DFT results

Formula & System & Theory & Remark & Result \\
\hline
amorphous InGaZnO4 of low density (5.53 g/cm³) & O atom (neighbours Ga at 1.89 Å (which has 4 O), Ga at 1.92 Å (5 O), Ga at 2.05 Å (5 O), Ga at 2.07 Å (6 O)), defect-free, quenched sample 7, 1 eV broadening, energy scale calibrated to ZnO's measured peak & LAK with a full core hole on r2SCAN geometries & such values missed their lab check; a learned potential made the glass & onset of the O K-edge absorption (where the cross-section reaches 0.25 Mb) 533.41 eV; centroid of the O K-edge absorption (over 528 to 548 eV) 539.07 eV; peak energy of the O K-edge absorption (1st of 2 peaks) 535.5 eV; peak energy of the O K-edge absorption (2nd of 2 peaks) 538.5 eV \\
In-Ga-O in the amorphous phase (In:Ga at. ratio 1:5) & O atom (neighbours Ga at 1.91 Å (which has 4 O), Ga at 2.00 Å (5 O), In at 2.18 Å (5 O), In at 2.33 Å (6 O)), defect-free, quenched sample 5, 1 eV broadening, energy scale calibrated to ZnO's measured peak & LAK with a full core hole on r2SCAN geometries & such values missed their lab check; a learned potential made the glass & onset of the O K-edge absorption (where the cross-section reaches 0.25 Mb) 532.72 eV; centroid of the O K-edge absorption (over 528 to 548 eV) 538.37 eV; peak energy of the O K-edge absorption (1st of 4 peaks) 534.3 eV; peak energy of the O K-edge absorption (2nd of 4 peaks) 536.2 eV; peak energy of the O K-edge absorption (3rd of 4 peaks) 538.0 eV; peak energy of the O K-edge absorption (4th of 4 peaks) 542.3 eV \\
amorphous indium gallium zinc oxide with an atomic ratio of In:Ga:Zn = 2:1:1 & O atom (neighbours Ga at 1.88 Å (which has 4 O), Zn at 1.98 Å (4 O), Zn at 2.15 Å (5 O), In at 2.23 Å (6 O)), defect-free, quenched sample 8, 1 eV broadening, energy scale calibrated to ZnO's measured peak & LAK with a full core hole on r2SCAN geometries & such values missed their lab check; a learned potential made the glass & onset of the O K-edge absorption (where the cross-section reaches 0.25 Mb) 532.20 eV; centroid of the O K-edge absorption (over 528 to 548 eV) 538.69 eV; peak energy of the O K-edge absorption (1st of 3 peaks) 534.4 eV; peak energy of the O K-edge absorption (2nd of 3 peaks) 538.7 eV; peak energy of the O K-edge absorption (3rd of 3 peaks) 541.7 eV \\
amorphous indium gallium zinc oxide with an atomic ratio of In:Ga:Zn = 2:3:1 & O atom (neighbours Ga at 2.04 Å (which has 5 O), In at 2.13 Å (5 O), Ga at 2.17 Å (5 O), In at 2.18 Å (5 O)), defect-free, quenched sample 6, rearranged to a lower form, 1 eV broadening, energy scale calibrated to ZnO's measured peak & LAK with a full core hole on r2SCAN geometries & such values missed their lab check; a learned potential made the glass & onset of the O K-edge absorption (where the cross-section reaches 0.25 Mb) 531.88 eV; centroid of the O K-edge absorption (over 528 to 548 eV) 538.63 eV; peak energy of the O K-edge absorption (1st of 2 peaks) 533.3 eV; peak energy of the O K-edge absorption (2nd of 2 peaks) 538.7 eV \\
amorphous indium gallium zinc oxide with an atomic ratio of In:Ga:Zn = 5:1:6 & O atom (neighbours Zn at 1.90 Å (which has 3 O), Zn at 1.95 Å (4 O), Zn at 1.98 Å (4 O), Zn at 2.09 Å (4 O); 2.61 Å from the defect) at an O vacancy (charge +2; the missing O was bonded to 2 In and 2 Zn; nearest metals Zn at 2.1 Å, In at 2.2 Å, In at 2.6 Å, Zn at 2.8 Å and Zn at 3.1 Å), 1 eV broadening, energy scale calibrated to ZnO's measured peak & LAK with a full core hole on r2SCAN geometries & such values missed their lab check; a learned potential made the glass & onset of the O K-edge absorption (where the cross-section reaches 0.25 Mb) 532.05 eV; centroid of the O K-edge absorption (over 528 to 548 eV) 538.36 eV; peak energy of the O K-edge absorption (1st of 3 peaks) 534.9 eV; peak energy of the O K-edge absorption (2nd of 3 peaks) 538.9 eV; peak energy of the O K-edge absorption (3rd of 3 peaks) 546.6 eV \\
amorphous indium gallium zinc oxide with an atomic ratio of In:Ga:Zn = 1:4:1 & O atom (neighbours Ga at 1.89 Å (which has 4 O), Ga at 1.89 Å (4 O), In at 2.27 Å (5 O), Zn at 2.43 Å (5 O)), defect-free, quenched sample 2, 1 eV broadening, energy scale calibrated to ZnO's measured peak & LAK with a full core hole on r2SCAN geometries & such values missed their lab check; a learned potential made the glass & onset of the O K-edge absorption (where the cross-section reaches 0.25 Mb) 532.70 eV; centroid of the O K-edge absorption (over 528 to 548 eV) 538.27 eV; peak energy of the O K-edge absorption (the only peak) 534.7 eV \\
amorphous In-Zn oxide (In:Zn = 2:1) & O atom (neighbours In at 2.09 Å (which has 5 O), In at 2.15 Å (6 O), In at 2.18 Å (5 O), In at 2.31 Å (6 O); 2.48 Å from the defect) at an O vacancy (charge +2; the missing O was bonded to 4 In; nearest metals In at 2.1 Å, In at 2.3 Å, In at 2.5 Å, In at 2.6 Å and In at 3.3 Å), 1 eV broadening, energy scale calibrated to ZnO's measured peak & r2SCAN with half a core hole & such values missed their lab check; a learned potential made the glass & onset of the O K-edge absorption (where the cross-section reaches 0.25 Mb) 531.08 eV; centroid of the O K-edge absorption (over 528 to 548 eV) 538.22 eV; peak energy of the O K-edge absorption (1st of 3 peaks) 533.2 eV; peak energy of the O K-edge absorption (2nd of 3 peaks) 536.8 eV; peak energy of the O K-edge absorption (3rd of 3 peaks) 539.8 eV \\
amorphous Ga-Zn oxide (Ga:Zn = 2:1) & O atom (neighbours Ga at 1.86 Å (which has 4 O), Ga at 1.86 Å (4 O), Ga at 2.04 Å (5 O)), defect-free, quenched sample 7, 1 eV broadening, energy scale calibrated to ZnO's measured peak & r2SCAN with a full core hole & such values missed their lab check; a learned potential made the glass & onset of the O K-edge absorption (where the cross-section reaches 0.25 Mb) 532.61 eV; centroid of the O K-edge absorption (over 528 to 548 eV) 538.63 eV; peak energy of the O K-edge absorption (the only peak) 534.9 eV \\
amorphous In-Ga oxide (In:Ga = 3:1) & O atom (of a hydroxyl; neighbours Ga at 2.08 Å (which has 6 O), In at 2.14 Å (5 O), Ga at 2.16 Å (5 O); H at 0.992 Å; 0.99 Å from the defect) at interstitial H (charge +1; as a hydroxyl; nearest metals In at 2.6 Å, Ga at 2.6 Å, Ga at 2.7 Å, In at 2.9 Å and In at 2.9 Å), 1 eV broadening, energy scale calibrated to ZnO's measured peak & r2SCAN with half a core hole & such values missed their lab check; a learned potential made the glass & onset of the O K-edge absorption (where the cross-section reaches 0.25 Mb) 533.94 eV; centroid of the O K-edge absorption (over 528 to 548 eV) 540.20 eV; peak energy of the O K-edge absorption (1st of 4 peaks) 536.3 eV; peak energy of the O K-edge absorption (2nd of 4 peaks) 538.5 eV; peak energy of the O K-edge absorption (3rd of 4 peaks) 540.3 eV; peak energy of the O K-edge absorption (4th of 4 peaks) 544.2 eV \\
Ga-Zn-O in the amorphous phase (Ga:Zn at. ratio 1:5) & O atom (neighbours Zn at 1.83 Å (which has 3 O), Zn at 1.89 Å (5 O), Zn at 1.94 Å (4 O); 3.22 Å from the defect) at an O vacancy (charge +2; the missing O was bonded to 4 Zn; nearest metals Zn at 2.3 Å, Zn at 2.7 Å, Zn at 2.8 Å, Zn at 3.4 Å and Zn at 3.7 Å), 1 eV broadening, energy scale calibrated to ZnO's measured peak & LAK with a full core hole on r2SCAN geometries & such values missed their lab check; a learned potential made the glass & onset of the O K-edge absorption (where the cross-section reaches 0.25 Mb) 530.82 eV; centroid of the O K-edge absorption (over 528 to 548 eV) 538.43 eV; peak energy of the O K-edge absorption (1st of 3 peaks) 534.9 eV; peak energy of the O K-edge absorption (2nd of 3 peaks) 539.8 eV; peak energy of the O K-edge absorption (3rd of 3 peaks) 544.9 eV \\
amorphous In-Ga oxide (In:Ga = 2:1) & O atom (neighbours Ga at 1.92 Å (which has 6 O), Ga at 1.97 Å (5 O), In at 2.06 Å (5 O); 2.52 Å from the defect) at an O vacancy (charge 0; the missing O was bonded to 2 In and 1 Ga; nearest metals Ga at 1.5 Å, In at 1.9 Å, In at 2.4 Å, In at 3.2 Å and Ga at 3.3 Å), 1 eV broadening, energy scale calibrated to ZnO's measured peak & r2SCAN with a full core hole & such values missed their lab check; a learned potential made the glass & onset of the O K-edge absorption (where the cross-section reaches 0.25 Mb) 531.93 eV; centroid of the O K-edge absorption (over 528 to 548 eV) 538.86 eV; peak energy of the O K-edge absorption (1st of 3 peaks) 534.5 eV; peak energy of the O K-edge absorption (2nd of 3 peaks) 538.2 eV; peak energy of the O K-edge absorption (3rd of 3 peaks) 542.0 eV \\
amorphous indium gallium zinc oxide with an atomic ratio of In:Ga:Zn = 1:1:2 & O atom (neighbours Ga at 1.82 Å (which has 4 O), Zn at 1.95 Å (4 O), In at 2.11 Å (5 O)), defect-free, quenched sample 5, 1 eV broadening, energy scale calibrated to ZnO's measured peak & LAK with a full core hole on r2SCAN geometries & such values missed their lab check; a learned potential made the glass & onset of the O K-edge absorption (where the cross-section reaches 0.25 Mb) 531.78 eV; centroid of the O K-edge absorption (over 528 to 548 eV) 538.59 eV; peak energy of the O K-edge absorption (1st of 3 peaks) 534.9 eV; peak energy of the O K-edge absorption (2nd of 3 peaks) 536.8 eV; peak energy of the O K-edge absorption (3rd of 3 peaks) 545.3 eV \\
In-Zn-O in the amorphous phase (In:Zn at. ratio 5:1) & O atom (neighbours In at 2.14 Å (which has 6 O), In at 2.16 Å (6 O), In at 2.17 Å (5 O), In at 2.21 Å (5 O); 3.04 Å from the defect) at an O vacancy (charge 0; the missing O was bonded to 3 In; nearest metals In at 2.3 Å, In at 2.3 Å, In at 2.4 Å, In at 2.8 Å and In at 3.2 Å), 1 eV broadening, energy scale calibrated to ZnO's measured peak & r2SCAN with half a core hole & such values missed their lab check; a learned potential made the glass & onset of the O K-edge absorption (where the cross-section reaches 0.25 Mb) 531.29 eV; centroid of the O K-edge absorption (over 528 to 548 eV) 538.60 eV; peak energy of the O K-edge absorption (1st of 3 peaks) 533.7 eV; peak energy of the O K-edge absorption (2nd of 3 peaks) 537.4 eV; peak energy of the O K-edge absorption (3rd of 3 peaks) 540.7 eV \\
amorphous In-Zn oxide (In:Zn = 1:1) & O atom (neighbours Zn at 1.93 Å (which has 4 O), In at 2.03 Å (4 O), Zn at 2.05 Å (5 O), Zn at 2.08 Å (4 O); 2.42 Å from the defect) at an O vacancy (charge +2; the missing O was bonded to 2 In and 2 Zn; nearest metals In at 2.4 Å, In at 2.7 Å, Zn at 2.7 Å, Zn at 2.7 Å and Zn at 2.7 Å), 1 eV broadening, energy scale calibrated to ZnO's measured peak & LAK with a full core hole on r2SCAN geometries & such values missed their lab check; a learned potential made the glass & onset of the O K-edge absorption (where the cross-section reaches 0.25 Mb) 531.02 eV; centroid of the O K-edge absorption (over 528 to 548 eV) 538.45 eV; peak energy of the O K-edge absorption (1st of 2 peaks) 536.0 eV; peak energy of the O K-edge absorption (2nd of 2 peaks) 541.0 eV \\